{"formula": "substrate-free ZrO2 film 5 cation layers thick, cut parallel to the (-111) plane of the monoclinic P21/c crystal", "case": "double-sided NH3 adsorption, 1 per side per 44 Å² cell", "xc": "r2SCAN+rVV10", "remark": "not checked against measurements", "surface stress component parallel to the 6.76 Å lattice vector (positive = tensile) [N/m]": 3.83, "surface stress τ transverse to the 6.76 Å unit-cell edge (τ > 0 tensile) [N/m]": 2.36, "magnitude of the surface shear stress along the 6.76 Å cell edge [N/m]": 0.36}